Computed values

rev-vdW-DF2 gives the band of the antisymmetric Ru-C stretch of CH bonded to two C and Ru (one mode per cell) at the reacting site after the step O-H* + Ru(EtCp)(dmpd) → O-Ru(EtCp)* + Hdmpd (dmpd = 2,4-dimethylpentadienyl) on hydroxylated (-111)-oriented monoclinic HfO$_{2}$ surface with 2.3 × 10¹⁴ terminal and 2.3 × 10¹⁴ bridging OH per cm² (1.3 nm² cell) (remark: the product may have lower forms) a d$_{avg}$ of the bonds involved in the stretching mode of 2.143 Å.
HSE06 ΔSCF predicts that a Si atom (bonded to 4 Si at 2.37 to 2.61 Å; 2.1 Å from the defect's centre; 6.6 Å into the Si0.75Ge0.25 from the interface) at a Ge vacancy (charge -2; 7.7 Å into the Si0.75Ge0.25 from the interface) in a stack of SiO$_{2}$ on Si$_{0.75}$Ge$_{0.25}$(001) biaxially strained to the Si lattice constant (remark: atoms' shifts narrowly missed their lab check; one small model of the interface; the alloy is an ordered stand-in; the frozen core made Si's shifts 12% too large in test molecules) has a defect-induced shift in the Si 2p binding energy of the same atom of -0.92 eV.
r²SCAN+rVV10 predicts that the band of the Si-C stretch of CH3 bonded to Mg and Si (mixed with the symmetric Si-C stretch of CH3 bonded to Si; one mode per cell) at the reacting site after the step SiMe3(NMe2) → SiMe3* + NMe2* on bare MgO(100) surface (1.4 nm² cell) (remark: the product may have lower forms) has a d$_{avg}$ of the bonds involved in the stretching mode of 1.908 Å, a Cartesian spring constant between the bonded atoms along the internuclear axis of 11.6 eV/Å² and a proportion of the band due to the named motion of 56 %.
HSE06 on r²SCAN geometries predicts that an O atom (bonded to 3 In and 1 Zn; 3.36 Å from the defect) at an O vacancy with one H 3.8 Å away (charge -1; as H on metal; the missing O was bonded to 3 In and 1 Zn; the metals nearest to the vacant site are Zn at 1.8 Å, In at 1.8 Å, In at 2.2 Å, Zn at 2.9 Å and In at 3.2 Å) in In-Zn-O in the amorphous phase (In:Zn at. ratio 2:1) (remark: such values missed their lab check; a learned potential made the glass; it may ionize in a larger cell; metals trap two of the electrons, and in HSE06 such forms are almost never as stable as charge +1) has a ¹⁷O C_Q of 3.97 MHz.
HISS gives the point defect Vac$_\text{Sn}$ in rutile tin(IV) oxide (P4$_{2}$/mnm) (net spin 2 μB at charge -2 and 1 μB at charge -3) (remark: one charge is never the lowest (negative U); from an extrapolated curve; such barriers missed their lab check, and real ones can be far lower) a classical hole-capture energy barrier from the crossing of the configuration-coordinate curves, initial charge -3 of 0.48 eV.
r²SCAN+rVV10//rev-vdW-DF2 predicts that the reaction CH3OH* → CH2OH* + H* on Ru(0001) precovered with 3.1 Me-amd per nm² (1.59 nm² cell, Me-amd: N,N'-dimethylacetamidinate) (remark: not checked against measurements) has an energy of reaction with all species adsorbed separately of -0.50 eV.
CCSD(T)//ωB97X-D3(BJ) gives the oxidative addition Co(CO)$_{3}$(g) + CH$_{3}$OH(g) → CoH(CH$_{3}$O)(CO)$_{3}$(g) (remark: the same calculation in ωB97M-V missed its lab check on activation energies; a large T1 diagnostic; its basis overbinds saddles with such heavy atoms, so the barrier is probably too low) an enthalpy of activation at 298 K (doublet pathway, from separated reactants) of 58.3 kJ/mol.
HSE06 hybrid DFT predicts that the point defect Sc$_\text{Y}$ in C-type yttrium sesquioxide (charge +1, spin 1/2, on the Y site with 6 O at a mean 2.28 Å, about C1 symmetry, nucleus: O with 1 Sc at 2.18 Å and 3 Y at 2.27 to 2.38 Å, 2.85 Å from the atom with the most spin) has a principal component of A(¹⁷O) with the smallest absolute value of 2.55 MHz, a ¹⁷O principal hyperfine coupling constant (middle by magnitude) of 2.58 MHz, a principal component of A(¹⁷O) with the largest absolute value of -28.3 MHz and a core spin-polarisation contribution to A$_{iso}$(¹⁷O) of 8.76 MHz.
r²SCAN+rVV10 predicts that a gain peak (mostly the rock of CH3 bonded to N; the higher in wavenumber of 2 such) in the infrared difference spectrum (after less before, reacting groups only, field normal to the surface, 20 cm-1 line width) of the step SiMe3(NMe2) → SiMe3* + NMe2* on bare Si(100), with buckled dimers (p(2×2)) (1.2 nm² cell) (remark: not checked against measurements; the product may have lower forms) has a gain in integrated IR intensity per cell, taken as that of one line of matching height of 7.9 km/mol.
r²SCAN-D4/SMD//B3LYP-D4 with no outer waters and a literature proton hydration energy gives the aqueous equilibrium [Ba(H2PO4)(H2O)8]⁺ ⇌ [Ba(HPO4)(H2O)7] + H2O + H⁺ (ligand, in any protonation state: phosphate) (remark: the same calculation in ωB97M-V/SMD missed its lab check; the method's mean absolute error on like measurements is 4.0 log units) a −log K$_{a}$ at 25 °C of 3.4.
HSE06 hybrid DFT predicts that the (Si$_\text{Hf}$–F$_\text{O}$) defect complex in hafnium(IV) silicate (I4$_{1}$/amd) (charge 0, spin 1/2, about C1 symmetry, nucleus: Hf with 8 O at 2.05 to 2.30 Å, 3.17 Å from the atom with the most spin) (remark: the isotropic part lacks core polarization) has a ¹⁷⁷Hf Fermi contact hyperfine interaction of 1.98 MHz and a ¹⁷⁷Hf anisotropic hyperfine parameter b (A∥ = a + 2b) of 0.18 MHz.
DFT (PBEsol) gives the open step along [11-2] on the Ti-terminated (111) surface of titanium(III) nitride (Fm-3m) (unreconstructed, one layer high, from the vicinal (7 11 9) surface with terraces 13.4 Å wide, lowest-energy edge termination in PBEsol at midway chemical potentials, whose least coordinated atom is Ti with 3 neighbours, with 1 more N atom per period than the crystal and its terraces would have, for the N atom with 4 neighbours within 2.53 Å) an outward displacement from the bulk position normal to the vicinal surface of -0.04 Å and a mean signed deviation of bond lengths from their bulk values of -4.0 %.